Calculated properties

r2SCAN gives Cd₂O₄Si (No. 12) a lowest optical phonon at the zone centre (negative if imaginary) of 77.59 cm⁻¹.
MACE-MPA-0 (machine-learned potential) predicts that MgSSc₂SeTe₂ (No. 1) has a bulk modulus of 21 GPa.